Crystal, System, Theory, Remark, Spin-up RA product [fΩ m²], AR_↓ [fΩ m²]
Co substituting for Ni at the Σ3 (111)[1-10] symmetric tilt grain boundary in CsCl-type NiAl, solute coverage 3.52 atoms/nm², PBEsol + Landauer transport, the same calculation in r2SCAN missed its lab check on pure metals' clean boundaries; what a magnetic solute adds depends strongly on the functional; the functionals differ on the solute's moment; may not be converged; its magnetic state is unsure, 1.57, 1.57